First-principles data

tetragonal CrIr₆Ni (P4/mmm); DFT (r2SCAN); mean Bader basin volume (Cr): 8.7 Å³; mean Bader basin volume (Ni): 9.5 Å³; mean Bader basin volume (Ir): 15.2 Å³
orthorhombic HfNi₂Ta₃ (Fmm2); DFT (r2SCAN); mean Bader basin volume (Hf): 14.0 Å³; mean Bader basin volume (Ta): 17.3 Å³; mean Bader basin volume (Ni): 14.7 Å³
monoclinic Br₅CdInSr (C2/c); r2SCAN+rVV10; mean Bader basin volume (Sr): 19.6 Å³; mean Bader basin volume (Cd): 21.3 Å³; mean Bader basin volume (In): 34.1 Å³; mean Bader basin volume (Br): 42.5 Å³
Zr4Ru7Ge6 (Im-3m); DFT (r2SCAN); mean Bader basin volume (Zr): 13.0 Å³; mean Bader basin volume (Ru): 17.2 Å³; mean Bader basin volume (Ge): 16.1 Å³
tetragonal NSb₂Ti₄ (I4/mmm); DFT (r2SCAN); mean Bader basin volume (Ti): 11.4 Å³; mean Bader basin volume (Sb): 32.1 Å³; mean Bader basin volume (N): 11.2 Å³
rhombohedral AgCoSe₂ (R3̄m); DFT (r2SCAN); mean Bader basin volume (Ag): 25.4 Å³; mean Bader basin volume (Co): 10.2 Å³; mean Bader basin volume (Se): 22.4 Å³
Ba5In2Sn5 (C2/m); DFT (r2SCAN); mean Bader basin volume (Ba): 30.7 Å³; mean Bader basin volume (In): 30.7 Å³; mean Bader basin volume (Sn): 44.8 Å³
rhombohedral Cu₁₅Ni₂Sr₂ (R3̄m); DFT (r2SCAN); mean Bader basin volume (Sr): 16.9 Å³; mean Bader basin volume (Ni): 12.8 Å³; mean Bader basin volume (Cu): 13.6 Å³
tetragonal Ca₂GeNi₄Si₃ (P4̄m2); DFT (r2SCAN); mean Bader basin volume (Ca): 12.4 Å³; mean Bader basin volume (Ni): 15.3 Å³; mean Bader basin volume (Ge): 16.9 Å³; mean Bader basin volume (Si): 16.5 Å³
tetragonal AlAu₂MgSc₂Zn₂ (P4̄m2); DFT (r2SCAN); mean Bader basin volume (Sc): 11.0 Å³; mean Bader basin volume (Mg): 5.9 Å³; mean Bader basin volume (Au): 29.6 Å³; mean Bader basin volume (Zn): 19.9 Å³; mean Bader basin volume (Al): 11.3 Å³
monoclinic Ba₂IrO₁₂Pt₃ (C2/m); DFT (r2SCAN); mean Bader basin volume (Ba): 26.5 Å³; mean Bader basin volume (Pt): 12.0 Å³; mean Bader basin volume (Ir): 11.0 Å³; mean Bader basin volume (O): 12.2 Å³
Zr12In3Al (P4/mmm); DFT (r2SCAN); mean Bader basin volume (Zr): 20.1 Å³; mean Bader basin volume (In): 28.5 Å³; mean Bader basin volume (Al): 24.6 Å³
CuUI6 (C2); r2SCAN+U+rVV10; mean Bader basin volume (Cu): 15.7 Å³; mean Bader basin volume (U): 20.4 Å³; mean Bader basin volume (I): 46.0 Å³
tetragonal Ba₂Rh₂SiSn (P4mm); r2SCAN+rVV10; mean Bader basin volume (Ba): 39.8 Å³; mean Bader basin volume (Rh): 20.8 Å³; mean Bader basin volume (Sn): 31.8 Å³; mean Bader basin volume (Si): 23.7 Å³
tetragonal CoCu₂Ni₅ (I4/mmm); DFT (r2SCAN); mean Bader basin volume (Co): 10.2 Å³; mean Bader basin volume (Ni): 10.8 Å³; mean Bader basin volume (Cu): 11.0 Å³
monoclinic Na₃PaTe₆U₂ (C2/m); r2SCAN+rVV10; mean Bader basin volume (Na): 10.0 Å³; mean Bader basin volume (Pa): 24.1 Å³; mean Bader basin volume (U): 24.5 Å³; mean Bader basin volume (Te): 46.6 Å³